rhombohedral B2NP (R3m), +1.5% (0001) biaxial strain; SOGGA; E(ε) − E(0): 5.712 meV/atom; direction-averaged in-plane stress σip (positive for tension): 7.289 GPa
RaMgPH (P3m1), +1% biaxial strain in the (0001) plane, other dimensions held; r²SCAN+D3(BJ); E(ε) − E(0): 1.890 meV/atom; direction-averaged in-plane stress σip (positive for tension): 1.325 GPa
wurtz-stannite Ag2CdSiS4; PBE0-1/3; atomic volume: 22.4 Å3/atom
orthorhombic Nb3Mo5 (Fmmm); DFT (PBEsol); average DOS within approximately ±0.2 eV of the Fermi level: 0.489 states/eV per atom; shear modulus (VRH average): 99.02 GPa; E_VRH: 261.9 GPa; Poisson's ratio (Hill): 0.323; vL (polycrystal): 6.201 km/s; S-wave velocity of the polycrystalline material: 3.174 km/s